Simulation summary

Q: What does hybrid DFT (HSE06) give for Mg3ZnO4 [Cmmm] (+1.2% biaxial strain in the (001) plane)?
A: The theoretical band gap is 5.10 eV.

Q: What does B1WC give for SnTiS4 [I-4, No. 82]?
A: The theoretical smallest direct gap is 2.285 eV.

Task: estimate the HISS result for RaS2 [C2/c, No. 15] (+0.8% (001) biaxial strain).
Answer: theoretical smallest direct gap 3.464 eV, energy relative to the unstrained cell 0.642 meV/atom and mean in-plane stress, positive in tension 0.405 GPa

Task: estimate the DFT (r2SCAN) result for Er2SbO2 [I4/mmm].
Answer: volume 19.2 Å³ per atom

Q: What does PET-OMat-S (machine-learned potential) give for Pd2Si3 [P63/mmc, No. 194]?
A: The shear modulus (Hill average) is 35.01 GPa, the Young's modulus (Hill average) is 96.53 GPa, the elastic constant C11 is 165.3 GPa, the elastic constant C12 is 121.1 GPa, the elastic constant C13 is 100.5 GPa and the elastic constant C33 is 222.2 GPa.

Q: What does DFT (r2SCAN) give for BeMgGe2P4 [I-4, No. 82] (-1% (110) biaxial strain)?
A: The energy relative to the unstrained cell is 2.093 meV/atom and the mean in-plane stress, positive in tension is -1.713 GPa.

Task: estimate the r2SCAN+D3(BJ) result for monoclinic As2Se3 [P21/c] (-1% uniaxial strain along [001]).
Answer: theoretical smallest direct gap 1.849 eV
As measured, unstrained As2Se3 (phase not stated) has a smallest direct gap of 2.0 eV (single crystal, 300 K, optical absorption).

Q: What does hybrid DFT (HSE06) give for Al6Ni4NbTa [I4/mmm, No. 139]?
A: The density of states within about 0.4 eV of the Fermi level is 0.290 states/eV per atom.

Task: estimate the DFT (r2SCAN) result for Mo2Ta [Cmme, No. 67].
Answer: theoretical band gap 0.00 eV

Q: What does hybrid DFT (HSE06) give for Ga4N3P [Cm, No. 8]?
A: The theoretical band gap is 0.51 eV.

Q: What does PET-OMAD-S (machine-learned potential) give for AgYSeS [Cm, No. 8]?
A: The volume is 23.6 Å³ per atom.

Q: What does TASK give for Ge [P43212] (+2.25% shear strain between [110] and [001])?
A: The theoretical band gap is 1.00 eV.

Task: estimate the HSEsol+SOC result for barium aluminum tantalate (Ba2AlTaO6) [Fm-3m, No. 225].
Answer: theoretical smallest direct gap 5.073 eV

Task: estimate the DFT-PBEsol result for Na3In3Se2S4 [C2/m].
Answer: bulk modulus 47 GPa

Q: What does r2SCAN+rVV10+SOC give for AgCuHf2 [Cmm2, No. 35]?
A: The density of states within about 0.4 eV of the Fermi level is 0.498 states/eV per atom.

Task: estimate the DFT-PBEsol result for Al2PtW [P4/mmm, No. 123].
Answer: volume 14.5 Å³ per atom